{"formula": "LiBaV2F11", "sg": "I4/m", "xc": "PBE+U", "formation enthalpy [eV/atom]": -3.23}
{"formula": "MoHfCO", "sg": "P3m1", "xc": "LDA", "formation enthalpy [eV/atom]": -1.21}
{"formula": "AsNbO4", "sg": "P-1", "xc": "LDA", "remark": "doubtful: it includes the strain energy of another functional's geometry", "formation enthalpy [eV/atom]": -2.27}
{"formula": "TlAlPAs", "sg": "R3m", "xc": "PBEsol", "remark": "doubtful: it includes the strain energy of another functional's geometry", "formation enthalpy [eV/atom]": -0.11}
{"formula": "SnSi₂CGe₂", "sg": "P3m1", "xc": "rev-vdW-DF2", "formation enthalpy [eV/atom]": 0.29}
{"formula": "HfNiSi4", "sg": "R-3m", "xc": "PBE", "remark": "doubtful: it includes the strain energy of another functional's geometry", "formation enthalpy [eV/atom]": -0.35}
{"formula": "ordered Ge₀.₅Si₀.₅O₂", "sg": "C222₁", "xc": "LDA", "formation enthalpy [eV/atom]": -2.44}
{"formula": "NiBiSbTe4", "case": "sheet", "xc": "SevenNet-l3i5 (machine-learned potential)", "formation enthalpy [eV/atom]": -0.15}
{"formula": "ThCo2Ge2", "sg": "P4/nmm", "xc": "SevenNet-0 (machine-learned potential)", "formation enthalpy [eV/atom]": -0.65}
{"formula": "PdIr₃GeSi₃", "sg": "Pm", "xc": "PET-OMat-S (machine-learned potential)", "formation enthalpy [eV/atom]": -0.60}
{"formula": "AgAu3O8", "sg": "Amm2", "xc": "rev-vdW-DF2", "formation enthalpy [eV/atom]": 0.09}
{"formula": "RuCuAl", "sg": "F-43m", "xc": "PBE", "formation enthalpy [eV/atom]": 0.22}